Calculated properties

Within DFT (r2SCAN), S trapped at a vacancy of Ru in RuSi [Pm-3m] (S next to 6 Si and 2 Ru) is found to have a lowest of the three local vibrational mode energies of S (host atoms fixed) of 30 meV, a S vibrational energy ħω (middle of three modes, frozen host lattice) of 32 meV and a highest of the three localised-mode energies of sulfur (frozen host) of 40 meV. Within ωB97X-D3(BJ), gaseous SnMe4⁺ (doublet, cation of: tetramethyltin) is found to have a shortest Sn–C bond length (central atom to ligand) of 2.104 Å, a longest center-to-ligand Sn–C distance of 2.533 Å, a smallest angle subtended at tin by two bonded carbon atoms of 96 ° and a maximum C-Sn-C angle of 119 °. Within r²SCAN+rVV10, the reaction O-H* + Hf(NMe2)4 → O-Hf(NMe2)3* + HNMe2 (first ligand exchange) on amorphous InGaZnO4 with 6.9 OH per nm² (1.16 nm² cell) (remark: this method missed its lab check on barriers; a barrierless path may exist; a higher saddle may lie on the way; a lower path may exist; a more strongly bound state lies off this path; one patch of a glass that a learned potential made) is found to have a transition-state energy relative to the adsorbed state of 0.71 eV. Within hybrid DFT (HSE06), Sc_i in diamond cubic Si [Fd-3m] (charge +1, spin 1, about C3v symmetry, nucleus: Si with 4 Si at 2.35 to 2.36 Å, 4.53 Å from the atom with the most spin, mean of 6 alike) (remark: the ground state is unsure) is found to have a net spin within the atom's Voronoi cell of 0.011 electrons, a spin-up minus spin-down s occupation in the atom's PAW sphere of 0.003 electrons and an integrated d spin density inside the atomic PAW sphere of 0.001 electrons. Within hybrid DFT (HSE06), a-HfO2/a-Al2O3 interface with a nearby oxygen vacancy (5.2 Å from interface 2 in a-HfO2, coordinated by 4 Hf) (remark: one site in one model; a metastable level; a lower structure may be missing; this method missed its lab check) is found to have a (+2/+1) charge transition level above the a-HfO2 VBM of 3.94 eV, a (+2/+1) charge transition level below the CBM of amorphous HfO2 of 1.62 eV, a (+2/+1) charge transition level above the a-Al2O3 VBM of 3.67 eV and a (+2/+1) charge transition level below the CBM of amorphous Al2O3 of 1.77 eV. Within hybrid DFT (HSE06), wurtzite AlN co-doped with B (4.17% of cation sites) and La (4.17% of cation sites) (fully relaxed, single Al44B2La2N48 SQS) is found to have an ε_⊥^S (static, E ⊥ c) of 8.89 and a low-frequency dielectric constant for E ∥ c, clamped cell of 10.43. A nearest-neighbor C_O–H_i pair in HfO2 [Pca2_1] (charge -3, at a 4-fold site of O, C1 symmetry, local vibrational mode: the 3rd highest of 4) was studied in DFT (r2SCAN), where its ν_harm equals 1083 cm⁻¹. Within DD-PBE0 on HSE06 geometries, F_O in hexagonal La2O3 [P-3m1] (charge 0, spin 1/2, on the O site with 6 La at a mean 2.73 Å, about C3v symmetry, nucleus: O with 4 La at 2.32 to 2.38 Å, 2.37 Å from the atom with the most spin, mean of 3 alike) (remark: this charge is never the stable one; the defect's images may have set the spin's place) is found to have an isotropic part of the ¹⁷O hyperfine tensor of -1.03 MHz, a ¹⁷O anisotropic HFCC A_aniso (A∥ = A_iso + 2A_aniso) of -3.24 MHz, an oxygen-17 quadrupole coupling constant (QCC) of 1.00 MHz and a net spin within the atom's Voronoi cell of 0.063 electrons. Within HSE06 (partly with r²SCAN force constants) + T-matrix and Boltzmann transport, Nb_C in 3C-SiC [F-43m] (charge state +3, Nb relaxed off-center, resembling an interstitial–vacancy pair, free-carrier scattering neglected) (remark: the same calculation in r2SCAN missed its lab check on dopants that give free carriers; the defect's scattering is probably a little low; may not be converged in the phonon mesh) is found to have a κ_lat(300 K) at a defect concentration of 1×10¹⁷ cm⁻³ of 536 W/m-K, a lattice component of the thermal conductivity at 300 K with 1 × 10¹⁸ defects per cm³ of 496 W/m-K, a κ_L at 300 K with 1 × 10¹⁹ defects/cm³ of 347 W/m-K and a lattice thermal conductivity at 300 K for a defect concentration of 1 × 10²⁰ cm⁻³ of 158 W/m-K. the removal of OH from gaseous SbO2(OH) to leave SbO2 was studied in PBE0-D3(BJ)//ωB97X-D3(BJ) (remark: not checked against measurements), where its dissociation energy at 0 K equals 2.67 eV. Within rev-vdW-DF2, *CHOH → *COH + *H over Ni(111) (remark: this method missed its lab check) is found to have an energy barrier for the surface reaction from the adsorbed initial state of 0.09 eV. Within r²SCAN+rVV10, (001)-oriented polar orthorhombic Hf0.5Zr0.5O2 (space group Pca2_1) between short-circuited hafnium-terminated HfN(111) electrodes (8 cation planes thick, ordered alloy, rock-salt HfN strained to fit the film, abrupt single-domain model, polarization counted from cubic fluorite, planes counted from the interface that the polarization points away from) (remark: not checked against measurements; the electrode is strained by up to 5.3%; the film became distorted at an interface) is found to have a PDOS of cation plane 7 at the Fermi level of 0.056 per eV per cation and a PDOS of cation plane 8 at the Fermi level of 0.36 per eV per cation.